Calculated properties

We ran DFT-r2SCAN on Ni2Sb3P in Pm and found that its ρ_calc is 7.39 g/cm^3, its energy relative to competing phases is 83 meV per atom, its E_coh is 3.57 eV/atom and its density of states at the Fermi level is 0.40 per eV per atom. When CaY2SnC in P4/mmm is calculated with DFT-r2SCAN, the ρ_calc is 4.87 g/cm^3, the energy relative to competing phases is 19 meV per atom, the E_coh is 4.93 eV/atom and the density of states at the Fermi level is 0.09 per eV per atom. When ScOF in Pca21 is calculated with r2SCAN+rVV10, the ρ_calc is 3.99 g/cm^3, the energy relative to competing phases is 14 meV per atom and the E_coh is 6.77 eV/atom. When intermetallic CsPd2Pb3 in No. 187 is calculated with r2SCAN+rVV10, the ρ_calc is 9.44 g/cm^3, the energy relative to competing phases is 114 meV per atom, the E_coh is 3.38 eV/atom and the density of states at the Fermi level is 0.33 per eV per atom. When CsLiWO4 (cesium lithium tungsten oxide) in No. 20 is calculated with DFT-r2SCAN, the ρ_calc is 4.38 g/cm^3, the energy relative to competing phases is -21 meV per atom and the E_coh is 5.49 eV/atom. When intermetallic NiIn2 in No. 63 is calculated with DFT-r2SCAN, the ρ_calc is 8.26 g/cm^3, the energy relative to competing phases is 15 meV per atom, the E_coh is 3.33 eV/atom and the density of states at the Fermi level is 0.38 per eV per atom. When CuAu3 in Pm-3m is calculated with DFT-PBE, the ρ_calc is 16.40 g/cm^3, the energy relative to competing phases is 3 meV per atom, the E_coh is 3.19 eV/atom and the density of states at the Fermi level is 0.29 per eV per atom. When Ca2DySi3 (calcium dysprosium silicide) in No. 63 is calculated with DFT-r2SCAN, the ρ_calc is 3.96 g/cm^3 and the density of states at the Fermi level is 0.284 per eV per atom. When TiNF in No. 129 is calculated with r2SCAN+rVV10, the ρ_calc is 3.93 g/cm^3, the energy relative to competing phases is 36 meV per atom and the E_coh is 6.07 eV/atom. When intermetallic Pt2GaPb2 in No. 164 is calculated with DFT-r2SCAN, the ρ_calc is 12.51 g/cm^3, the energy relative to competing phases is 74 meV per atom, the E_coh is 4.32 eV/atom and the density of states at the Fermi level is 0.47 per eV per atom. When SrSnS3 in Pnma is calculated with DFT-r2SCAN, the ρ_calc is 4.37 g/cm^3, the energy relative to competing phases is 4 meV per atom and the E_coh is 4.08 eV/atom. When CuScSe2 (copper scandium selenide) in No. 156 is calculated with DFT-r2SCAN, the ρ_calc is 5.29 g/cm^3, the energy relative to competing phases is 12 meV per atom and the E_coh is 4.53 eV/atom. In the lab, CuScSe2 (trigonal, P-3) shows a density of 5.39 g/cm³ (X-ray).